* In4NP3 (space group R3m, rhombohedral), uniaxial strain ε = -3% along [1-100]: GGA-PBE mean transverse strain 0.895 %
* Mn3Fe3GaSi (space group R3m, rhombohedral), uniaxial strain ε = +1.5% along [0001]: GGA-PBE (remark: doubtful) mean transverse strain -0.248 %
* PdNiAs (space group P-62m, hexagonal), uniaxial strain ε = +1.2% along [11-20]: GGA-PBE mean transverse strain -0.469 %
* Sn3Ge5 (space group P3m1, trigonal), uniaxial strain ε = +1.5% along [11-20]: GGA-PBEsol mean transverse strain -0.439 %
* GaAlO3 (space group R3c), -2% uniaxial strain along [0001]: GGA-PBE (remark: doubtful) mean transverse strain 0.412 %
* Zr3Co8Al (space group R3m, rhombohedral), uniaxial strain ε = -3.6% along [0001]: GGA-PBE mean transverse strain 1.201 %
* SnSi5C6 (space group P3m1), +1% uniaxial strain along [0001]: GGA-PBE mean transverse strain -0.100 %
* Cu2SeTe (space group P-6m2), -0.8% uniaxial strain along [0001]: GGA-PBEsol mean transverse strain 0.293 %
* PbZnSnSe4 (space group I-4, tetragonal), uniaxial strain ε = +1% along [001]: r²SCAN mean transverse strain -0.249 %
* TiSiO4 (space group P-6m2, hexagonal), uniaxial strain ε = +1% along [1-100]: LDA mean transverse strain -0.398 %
* Cs3CuO (space group P63/mmc, hexagonal), uniaxial strain ε = +0.5% along [1-100]: GGA-PBEsol (remark: doubtful) mean transverse strain -0.027 %
* TiCr3O6 (space group R3, rhombohedral), uniaxial strain ε = +2% along [1-100]: GGA-PBEsol mean transverse strain -0.693 %
* HfTi2V2N5 (space group R-3m, rhombohedral), uniaxial strain ε = +0.8% along [0001]: r²SCAN mean transverse strain -0.242 %
* La2WMoN6 (space group Pmm2, orthorhombic), uniaxial strain ε = +2.4% along [010]: GGA-PBE mean transverse strain -1.634 %
* InGa4Sb5 (space group R3m), -1% uniaxial strain along [0001]: GGA-PBEsol mean transverse strain 0.257 %
* MnCo4Ni3 (space group P-4m2, tetragonal), uniaxial strain ε = +2% along [001]: GGA-PBEsol mean transverse strain -0.709 %
* D8m W5Si3, uniaxial strain ε = +1% along [001]: GGA-PBEsol mean transverse strain -0.257 %
* InGaCuO4 (space group R3m), -0.75% uniaxial strain along [11-20]: GGA-PBE mean transverse strain 0.295 %
* InGaN2 (space group P-4m2, tetragonal), uniaxial strain ε = +1% along [110]: GGA-PBEsol mean transverse strain -0.376 %
* Pb2SnTiO6 (space group R3m, rhombohedral), uniaxial strain ε = +0.8% along [0001]: GGA-PBE mean transverse strain -0.144 %
* InGa3Se2S2 (space group P3m1, trigonal), uniaxial strain ε = +1.5% along [1-100]: PBE+D3(BJ) mean transverse strain -0.340 %
* In3Ga2AlN6 (space group P3m1), +1% uniaxial strain along [0001]: GGA-PBEsol mean transverse strain -0.237 %
* Ti3C2Ge MAX phase, uniaxial strain ε = -2% along [1-100]: GGA-PBEsol mean transverse strain 0.446 %
* Ru3CoAl6 (space group P3m1, trigonal), uniaxial strain ε = +1% along [1-100]: GGA-PBEsol mean transverse strain -0.301 %
* tetragonal BaNi2As2, uniaxial strain ε = +2% along [001]: GGA-PBE mean transverse strain -0.719 %
* anatase TiO2 (space group I41/amd, tetragonal), uniaxial strain ε = -1% along [110]: GGA-PBEsol mean transverse strain 0.435 %
* CuIn2Sn2 (space group C2/c), -3% uniaxial strain along [010]: GGA-PBEsol (remark: doubtful) mean transverse strain 1.096 %
* Na4LiF5 (space group R-3m, rhombohedral), uniaxial strain ε = +0.5% along [0001]: GGA-PBEsol mean transverse strain -0.132 %
* AlB2P3 (space group P3m1, trigonal), uniaxial strain ε = -0.5% along [0001]: GGA-PBE mean transverse strain 0.073 %
* δ-MoN (space group P63mc), -2% uniaxial strain along [0001]: GGA-PBE mean transverse strain 0.685 %
* RuCoNiSi6 (space group P3m1), -1% uniaxial strain along [1-100]: GGA-PBEsol mean transverse strain 0.348 %
* hexagonal BN, uniaxial strain ε = -0.75% along [1-100]: rVV10 mean transverse strain 0.059 %